Compound	Case	Theory	Remark	VBM depth below vacuum [eV]
GeSb2Se4	two-dimensional (2D) nanosheet, under an in-plane biaxial strain of +0.75%	rev-vdW-DF2	doubtful	5.1
Mg2SiSe6S	two-dimensional (2D) nanosheet, under an in-plane biaxial strain of -0.75%	PW91	doubtful: the cells may differ in a second way, such as a distortion that only some of them made, so their differences needn't come from the stated change	6.0
As2Sb2SeTe5	two-dimensional (2D) nanosheet	HSE06	doubtful	4.9
Sb2SeTe2	two-dimensional (2D) nanosheet	PBEsol	-	4.9
ZrTe2I2	two-dimensional (2D) nanosheet	r²SCAN	-	5.6
MoO3 (molybdenum trioxide)	two-dimensional (2D) nanosheet	PBE+U	-	8.5
PbO (lead(II) oxide)	two-dimensional (2D) nanosheet, using the SnO cell parameters	r²SCAN	doubtful	5.2
MoS2	sheet, +1.6% uniaxial strain in its plane, at right angles to a shortest lattice vector	LDA	-	6.0
TiSSe	two-dimensional (2D) nanosheet, using the HfSSe cell parameters	LDA	doubtful	5.7
WMoTe4	sheet	HSE06@PBE	-	4.9
GeSb2Se2Te2	two-dimensional (2D) nanosheet	PBE	doubtful	5.1
Mo2SeS3	sheet, -1.6% uniaxial strain along a shortest lattice vector	HSE06@PBE	-	5.8
GeSb2SeTe3	two-dimensional (2D) nanosheet, under an in-plane biaxial strain of -0.5%	PBEsol	doubtful	4.7
HSnPO3	sheet, +2.25% uniaxial strain in its plane, at right angles to a shortest lattice vector	SCAN	-	6.4
WSeTe	sheet	RPBE	doubtful	4.5
BiIn2SbTe6	sheet	PBE	doubtful	5.2
MoSSe	two-dimensional (2D) nanosheet	HSE06@PBE	-	5.7
SnS2 (tin disulfide)	two-dimensional (2D) nanosheet	PBE	-	6.8
HfZrS4	two-dimensional (2D) nanosheet, under an in-plane biaxial strain of +3%	r²SCAN+rVV10	-	7.0
KI (potassium iodide)	two-dimensional (2D) nanosheet, using the TlI cell parameters	PBE	-	5.8
ZrBr2 (zirconium dibromide)	two-dimensional (2D) nanosheet	LDA	-	4.5
CdBiO2Cl	two-dimensional (2D) nanosheet	PBEsol	-	6.8
SnGeSeTe	two-dimensional (2D) nanosheet, uniaxially strained by +0.8% along a shortest lattice vector	LDA	doubtful	4.2
InSbSeTe2	two-dimensional (2D) nanosheet	r²SCAN	doubtful	5.7